Task: estimate the HSE06 result for a freestanding sheet of MnCdCl4.
Answer: largest single-site spin moment (m_max) 4.570 Bohr magnetons

Q: What does LDA+U give for Ti3PbBa2O9 (P-3m1)?
A: The electron effective mass is 0.67 m_0.

Task: estimate the PBE result for GaSc5N6 (P-3m1) (remark: doubtful: the gap is so narrow that the bands may be inverted).
Answer: electron effective mass 0.29 m_0

Q: What does GLLB-SC give for Sn2S3Se (Ima2) (+2% biaxial strain in the (001) plane)?
A: The computed bandgap is 1.5 eV.

Task: estimate the PET-OMat-S (machine-learned potential) result for AlGa6P3As4 (R3m).
Answer: formation enthalpy -0.4 eV atom⁻¹

Task: estimate the PBEsol result for WGa3Al3O12 (R3) (external pressure of 6 GPa).
Answer: ΔV/V -2.561 %

Q: What does PBE+D3(BJ) give for WMoSe4 (Pmmn) (+0.5% biaxial strain in the (010) plane)?
A: The cell length a is 3.296 Å, the unit-cell edge length b is 12.73 Å, the c is 5.711 Å, the mass density is 8.255 g cm⁻³, the average distance from each atom to its closest neighbor is 2.534 Å and the shortest Mo nearest-neighbour distance is 2.533 Å.

Q: What does PBE give for a freestanding sheet of Ge2AsP (biaxially strained in plane by +4.5%)?
A: The average distance from each atom to its closest neighbor is 2.452 Å, the out-of-plane distance between the outermost atoms is 4.866 Å, the shortest As nearest-neighbour distance is 2.504 Å and the maximum first-shell bond length around arsenic is 2.558 Å.

Q: What does PBEsol give for PbSi3C4 (Amm2) (Imm2 order)?
A: The formation enthalpy is 0.3 eV atom⁻¹.

Q: What does r2SCAN+rVV10 give for Co2Pt2GeSi3 (Pm)?
A: The computed bandgap is 0.0 eV.

Q: What does SevenNet-l3i5 (machine-learned potential) give for Ge3Si7 (Cm) (-0.8% uniaxial deformation along [010])?
A: The strain energy is 0.507 meV atom⁻¹ and the applied uniaxial stress (σ > 0 for tension) is -0.941 GPa.

Q: What does PBE+D3(BJ) give for Zn5SSe4 (R3m) ((0001) in-plane biaxial strain of +1%, no out-of-plane cell relaxation)?
A: The directional harmonic mean hole mass ⟨1/mh*⟩⁻¹ is 0.261 m_0.

Q: What does PET-OMAD-S (machine-learned potential) give for InLiNa2P2 (P-4m2)?
A: The volume per atom is 20 Å³/atom.

Q: What does MACE-MPA-0+D3(BJ) (machine-learned potential) give for Ga5ScN6 (R3)?
A: The frequency of the lowest Γ-point optical mode (negative values denote imaginary frequencies) is 133.1 cm⁻¹.

Q: What does PET-MAD-S 1.6 (machine-learned potential) give for sulvanite-type copper tantalum sulfide?
A: The formation enthalpy is -0.7 eV atom⁻¹.

Q: What does AM05 give for TaVS5 (I4mm)?
A: The computed bandgap is 0.0 eV.

Q: What does PET-OMAD-S (machine-learned potential) give for Mo3WNb3 (R3m)?
A: The stiffness matrix element C44 is 22.54 GPa, the Poisson's ratio (Hill) is 0.425, the polycrystalline longitudinal elastic wave velocity vl is 4.859 km s⁻¹, the isotropic aggregate VS is 1.750 km s⁻¹ and the Debye characteristic temperature from elastic data is 231.4 K.

Q: What does PBE+D3 give for CsKF2 (P4/mmm) (remark: without LO-TO splitting)?
A: The top zone-centre optical mode is 197 cm⁻¹.

Task: estimate the r²SCAN result for Sn5SiGe6 (P31m).
Answer: volume per atom 27 Å³/atom

Q: What does PBEsol give for Bi4Se3Te3 (C2)?
A: The average distance from the Bi site to the atoms in its nearest-neighbour shell is 2.946 Å.

Q: What does r²SCAN give for GeSiO4 (Pnc2) (same cell size and shape as SnSiO4)?
A: The computed bandgap is 2.1 eV.

Q: What does r²SCAN give for C40 tantalum digermanide (under biaxial strain of -1.5% in the (10-10) plane)?
A: The c is 6.641 Å, the mass density is 11.51 g cm⁻³, the average distance from each atom to its closest neighbor is 2.626 Å, the shortest Ta nearest-neighbour distance is 2.639 Å, the maximum first-shell bond length around tantalum is 2.928 Å and the lattice strain Δd/d0 of the (10-10) planes is 0.806 %.
Measurements on unstrained TaGe2 (CrSi2 type, P6222) find c = 6.737 Å and a density of 11.392 g/cm³ (X-ray density).

Q: What does PBE+D3 give for LiSbO2 (P3m1)?
A: The volume per atom is 15 Å³/atom.

Q: What does HSE06 give for a freestanding sheet of GeSSe (remark: doubtful)?
A: The electron affinity (EA) is 5.8 eV.